Computed values

tetragonal NbTiCaBaO6 [P4mm, no. 99]
functional: DFT (LDA)
remark: doubtful: it includes the strain energy of another functional's geometry
formation energy from the elements: -3.35 eV/atom

4H-zinc sulfide(11-20) surface [P6_3mc, no. 186], 5.7 Å film
functional: SevenNet-l3i5 (machine-learned potential)
surface formation energy: 0.44 J m⁻²